Calculated properties

Calculations on SnTiZr2O8 (P2, #3) with the study of doping limits (r2SCAN, against HSE06's band edges) yield a n-type doping limit below the conduction-band bottom of 0.32 eV.

Calculations on Sc2MgHf (Pmmn) with r2SCAN yield a formation energy of 0.10 eV per atom.

With r2SCAN, we obtain for BeFe5 (Cmmm, #65) a formation energy of -0.01 eV per atom.

Calculations on Zn11La (I4_1/amd, #141) with r2SCAN yield a bulk modulus of 92 GPa.

With r2SCAN, we obtain for a (0001) slab of MnLi2N2 (P-3m1, #164) a surface energy of 0.27 J/m².

With HSE06+D3, we obtain for Bi3ScS6 (R-3) a formation energy of -0.80 eV per atom.

Calculations on a (20-25) slab of Pd15P2 (R-3, #148) with r2SCAN yield a work function of 5.01 eV.

Calculations on a (110) slab of Sr3LaC2N4F5 (Cm, #8) with r2SCAN+rVV10 yield a surface energy of 0.87 J/m².

With r2SCAN, we obtain for Ni25Si9 (P-3, #147) a formation energy of -0.44 eV per atom.

Calculations on MoTaC (C2/m, #12) with r2SCAN yield a volume of 13.1 Å³ per atom.

Calculations on ZrTiZnN (Cmcm) with r2SCAN yield a volume of 14.3 Å³ per atom.

With HSE06, we obtain for CdZnS2 (P-4m2) a calculated least direct gap of 2.52 eV, a density of 4.45 g/cm³ and an energy above competing phases of 18 meV/atom.

With r2SCAN+rVV10, we obtain for PdTb2Ge2 (C2/m, #12) (remark: 4f moments left out) a largest atomic moment of 0.14 μB, a magnetisation of 0.06 T and a size of the spin polarisation at Fermi level of 42 %.

Calculations on Ba5Bi5O13 (C2) with r2SCAN+rVV10 yield a net magnetic moment of 0.00 μB per atom.

Calculations on a (110) slab of delta-Al3FeSi2 (Pbcn, #60) with the study of adsorption in HSE06 (starting from r2SCAN's structures) (remark: on one of two sides that nearly tie) yield an adsorption energy of Cl by HSE06 of -1.622 eV.

Calculations on a (041) slab of Mg2Sc2Y (Cmcm, #63) with r2SCAN yield a work function of 3.24 eV.

With r2SCAN+rVV10, we obtain for a (001) slab of AlTi2Ge3 (Amm2, #38) a surface energy of 1.39 J/m².

With r2SCAN, we obtain for Fe3ZrGe2 (Pmmn, #59) a density of 7.61 g/cm³, an energy above competing phases of 55 meV/atom, a cohesive energy of 4.87 eV/atom and a states at Fermi level of 0.50 per eV per atom.

With RPBE, we obtain for the (001) surface of CoGa2 (Fddd) (slab: large) an adsorption energy of H by RPBE of -0.31 eV, an adsorption energy of S by RPBE of -1.331 eV and an adsorption energy of H less that of S by RPBE of 1.02 eV.

Calculations on YZrSb (I4/mmm) with r2SCAN+rVV10 yield a formation energy of -0.96 eV per atom.

Calculations on Au2Pd3 (P2_1/m, #11) with r2SCAN (remark: the magnetic order is undecided) yield a net magnetic moment of 0.08 μB per atom.

With HSE06, we obtain for InScN2 (Pna2_1, #33) a calculated least direct gap of 3.38 eV, a density of 5.25 g/cm³ and an energy above competing phases of 183 meV/atom.

With r2SCAN+rVV10, we obtain for the (101) surface of BiScS2 (P21/m) a work function of 4.72 eV.

Calculations on Mg15AgSi16O48 (Cmm2, #35) with r2SCAN yield a density of 4.26 g/cm³, an energy above competing phases of 263 meV/atom and a cohesive energy of 5.73 eV/atom.

With r2SCAN, we obtain for SrMg5P4 (P-3m1) a volume of 21.3 Å³ per atom.

Calculations on Cu2HgSnTeS3 (Cm) with HSE06 yield a volume of 23.6 Å³ per atom.

Calculations on a (103) slab of Ni2PrSi2 (I4/mmm, #139) with the study of adsorption in HSE06+D4 (starting from r2SCAN's structures) yield an adsorption energy of H by HSE06+D4 of -0.68 eV, an adsorption energy of CO by HSE06+D4 of -1.52 eV and an adsorption energy of H less that of CO by HSE06+D4 of 0.83 eV.

Calculations on a (0001) slab of InSiTe3 (P-31m, #162) with r2SCAN yield a surface energy of 0.04 J/m².

Calculations on AlTi2Zr (Amm2, #38) with r2SCAN yield a density of 4.88 g/cm³, an energy above competing phases of 49 meV/atom, a cohesive energy of 4.91 eV/atom and a states at Fermi level of 0.55 per eV per atom.

With r2SCAN, we obtain for GaCoZr (P-62m, #189) a bulk modulus of 144 GPa.

Calculations on In2PdLi (Fm-3m, #225) with r2SCAN yield a volume of 17.6 Å³ per atom.

With r2SCAN, we obtain for a (103) slab of MgBa2F6 (I4/mmm, #139) an ionization potential of 8.01 eV.